[PBE] TiNbO2 (No. 166): E_f = -2.3 eV per atom
[PBE] LiMg2NTe (No. 123): E_f = -0.8 eV per atom
[PBE] Pd6AlGe2 (No. 189): E_f = -0.6 eV per atom
[r2SCAN+rVV10] Tl2MgBr4 (No. 139): E_f = -1.2 eV per atom
[r2SCAN+rVV10] Tl2AgBSe4 (No. 2): E_f = -0.3 eV per atom
[r²SCAN] Sr2Co2O5 (No. 46): E_f = -2.1 eV per atom
[r²SCAN] β-Pd2As: E_f = -0.4 eV per atom
[PBE] YRh8 (No. 139): E_f = -0.1 eV per atom
[r2SCAN+rVV10] Cs2Rb2BeP2 (No. 166): E_f = -0.5 eV per atom
[PBE] strontium peroxide (No. 139): E_f = -1.9 eV per atom; vs measured: formation enthalpy = -151.71 kcal/mol
[r2SCAN+D4] Hg2PtO4 (No. 55), spin-unpolarized: E_f = -0.5 eV per atom
[r2SCAN+U] Fr2NiPdF6 (No. 123): E_f = -2.3 eV per atom